| Compound | Space group | Case | Functional | Remark | Result |
|---|---|---|---|---|---|
| Ca3EuP2Br2 | Pm | - | HSE06 hybrid DFT | - | calculated bandgap 1.18 eV |
| (100)-oriented SrTe2 surface | I4/mcm | 13.8-Å-thick slab | r2SCAN+SOC | - | ionization energy 4.74 eV |
| CaV2O5 | Pmmn | N substituting for O (next to 1 V), 1 in 20 | DFT (PBEsol) | not the ground state | substitution energy E_sub 2.87 eV |
| CaCoF5 | C2/c | - | HSE12 | not the ground state | calculated max. energy gap near EF 4.949 eV; calculated highest occupied to lowest unoccupied eigenvalue gap 4.949 eV; highest spin moment of any atom 3.366 μ_B |
| Pb4SeTe2S | Cmmm | - | MS2 | - | calculated bandgap 0.17 eV |
| Sc3Ga | P63/mmc | (10-10) surface, 10.7 Å film | r2SCAN+SOC | - | vacuum work function 3.24 eV |
| Ba5Pb3O8 | I4mm | - | SevenNet-0+D3(BJ) (machine-learned potential) | - | V/N 19.6 A^3/atom |
| Sr3PtGa3Ge2 | P-62m | - | r2SCAN meta-GGA | - | single-crystal elastic constant C44 51.97 GPa; polycrystalline Poisson's ratio ν (Hill average) 0.270; vL (polycrystal) 3.885 km s⁻¹; transverse sound velocity vt of the polycrystalline aggregate 2.180 km s⁻¹; Debye characteristic temperature from elastic data 254.7 K |
| WSSe | Pnnm | - | TASK | - | onset of the high-absorption region (α ≥ 10/μm) 2.134 eV; reflectance (589 nm) 37.48 %; refractive index at 589 nm 4.118; extinction coefficient k at 589 nm 0.390; refractive index at 193 nm 2.525; extinction coefficient k at 193 nm 2.170 |
| V2PdAgS4 | P-3m1 | - | WC | - | DOS near EF (about ±0.4 eV) 0.442 states/eV per atom |
| Ca4FeO5 | I4/m | (110) surface, 10.4 Å film | r2SCAN+rVV10 | doubtful: it includes the strain energy of another functional's geometry | surface energy γ 1.26 J m-2 |
| (11-20)-oriented KNaTeBr6 surface | P312 | 7.3-Å-thick slab | EV93 | - | conduction band minimum below the vacuum level 3.97 eV |